Computed values

| Compound | Theory | Remark | Result |
|---|---|---|---|
| gas-phase reaction GeCl3(OtBu) → GeCl3(OH) + Me2C=CH2 | ωB97M(2)//PBE0-D3(BJ) | not checked against measurements | ΔH‡ (298 K), one step 199.9 kJ/mol |
| the gas-phase addition RuO4 + H2 → RuO2(OH)2 | r²SCAN-D4//ωB97X-D3(BJ) | not checked against measurements | enthalpy barrier at 298 K with respect to the free reactants on the singlet potential energy surface 49.6 kJ/mol |
| the gas-phase reaction ZnH(NiPr2) → Zn + HNiPr2 | PBE0-D3(BJ) | not checked against measurements | ΔH‡ (298 K), one step 248.0 kJ/mol; one-step entropy change on activation at 298 K and 1 bar 1 J/(mol K) |
| gas-phase reaction TaH5 + HF → TaH4F + H2 | ωB97M-V//PBE0-D3(BJ) | not checked against measurements; the reactants first form a complex; the barrier from the reactants' complex may be much higher | single-step enthalpy barrier at 298 K from separated reactants -39.7 kJ/mol; single-step activation free energy from separated reactants at 298 K and 1 bar 0.0 kJ/mol; single-step activation free energy from separated reactants at 500 K and 1 bar 28 kJ/mol; single-step activation free energy from separated reactants at 700 K and 1 bar 56 kJ/mol |